Q: What does r²SCAN give for trigonal RbNiPF₆ in P3?
A: The frequency of the lowest Γ-point optical mode (negative values denote imaginary frequencies) is 51.98 1/cm.

Q: What does GFN1-xTB (tight binding) give for monoclinic Ge₅Si₃ in Cm ((010) biaxial strain, ε = -2%)?
A: The frequency of the lowest Γ-point optical mode (negative values denote imaginary frequencies) is 55.28 1/cm.

Q: What does SevenNet-0 (machine-learned potential) give for monoclinic Ta₅Pt in C2/m ((100) biaxial strain, ε = +1.5%)?
A: The frequency of the lowest Γ-point optical mode (negative values denote imaginary frequencies) is 47.71 1/cm.

Task: estimate the GGA-PBEsol result for monoclinic Al₄N₃P in Cm.
Answer: frequency of the lowest Γ-point optical mode (negative values denote imaginary frequencies) 145.2 1/cm

Task: estimate the GGA-PBEsol result for tetragonal Ba₁₀SrLa in I4/mmm.
Answer: frequency of the lowest Γ-point optical mode (negative values denote imaginary frequencies) 31.44 1/cm

Q: What does GGA-PBEsol give for orthorhombic aluminum niobate in Pnc2 (under uniaxial strain of +2.4% in the [100] direction)?
A: The frequency of the lowest Γ-point optical mode (negative values denote imaginary frequencies) is 148.2 1/cm.

Q: What does GGA-PBEsol give for Ti3NbCN3 in P4mm?
A: The frequency of the lowest Γ-point optical mode (negative values denote imaginary frequencies) is 160.1 1/cm.

Task: estimate the HSE result for rhombohedral Cr₃N₂ in R3̄m (under uniaxial strain of -2.4% in the [11̄00] direction).
Answer: frequency of the lowest Γ-point optical mode (negative values denote imaginary frequencies) 152.2 1/cm

Q: What does CHGNet 0.3.0 (machine-learned potential) give for monoclinic Ga₃P₂Sb in Cm (with the lattice vectors of Ga₃As₂Sb)?
A: The frequency of the lowest Γ-point optical mode (negative values denote imaginary frequencies) is 42.49 1/cm.

Task: estimate the DFT-LDA result for trigonal Bi₄P₂S₃ in P3̄m1.
Answer: frequency of the lowest Γ-point optical mode (negative values denote imaginary frequencies) 25.42 1/cm

Q: What does rVV10 give for orthorhombic indium(I) iodide in Cmme?
A: The frequency of the lowest Γ-point optical mode (negative values denote imaginary frequencies) is -54.19 1/cm.

Task: estimate the PET-OMAD-S (machine-learned potential) result for monoclinic RbNaTl₂BrCl₃ in Pm.
Answer: frequency of the lowest Γ-point optical mode (negative values denote imaginary frequencies) 22.83 1/cm

Q: What does PET-MAD-S 1.6+D3(BJ) (machine-learned potential) give for hexagonal phosphorus trichloride in P6₃ (at p = 0.5 GPa)?
A: The frequency of the lowest Γ-point optical mode (negative values denote imaginary frequencies) is 53.56 1/cm.

Task: estimate the r²SCAN result for monoclinic CoInSi in P2₁/m ((010) biaxial strain, ε = +1%).
Answer: frequency of the lowest Γ-point optical mode (negative values denote imaginary frequencies) 108.9 1/cm

Task: estimate the GGA-PBEsol result for CdCu2SiS4 in Pmn21 (on the lattice of MnCu2SiS4).
Answer: frequency of the lowest Γ-point optical mode (negative values denote imaginary frequencies) 43.12 1/cm

Q: What does SevenNet-l3i5 (machine-learned potential) give for tetragonal TaGe in I4₁md (with the lattice vectors of TaP)?
A: The frequency of the lowest Γ-point optical mode (negative values denote imaginary frequencies) is 110.4 1/cm.